Simulation summary

* Zr2V3W (R-3m): rev-vdW-DF2 near-Fermi-level density of states (DOS, window half-width ≈ 0.4 eV) 1.407 states/eV per atom
* Co, thin film exposing the (0001) face, around 10 angstroms thick, outermost cobalt swapped out for iron: HISS theoretical band-gap energy 0.00 eV
* GeAsSe (C2/m), 2D slab, N = 5 layers: HSE06+D3 theoretical direct gap Eg,dir 1.368 eV
* Co2NiCuAl4 (P4/mmm), neutral missing Ni atom, 32-atom cell, chemical potentials of the pure elements: GGA-PBEsol E_form 0.99 eV